DFT results

Task: estimate the DFT-PBEsol result for Al2WO6 (P-31m) (biaxial ε_∥ = -3.6%, (0001) plane) (remark: without LO-TO splitting).
Answer: top zone-centre optical mode 905 cm-1

Task: estimate the DFT-PBEsol result for Sr2H2BrI (P4mm).
Answer: harmonic average of the effective mass of holes over crystal directions 0.613 m0, Voigt–Reuss–Hill shear modulus 18.57 GPa, modulus of elasticity (Hill average) 45.96 GPa, elastic tensor component C11 68.60 GPa and elastic tensor component C12 18.51 GPa

Task: estimate the DFT (r2SCAN) result for rock-salt MgSe (Fm-3m) (-3% uniaxial strain along [111]) (remark: without LO-TO splitting).
Answer: top zone-centre optical mode 193 cm-1

Q: What does DFT (r2SCAN) give for Ca3As2 (P-3m1) (remark: doubtful: it relaxed to a cell whose proportions differ from the given one's by over 8%)?
A: The cell volume per atom is 28.5 Å³ per atom.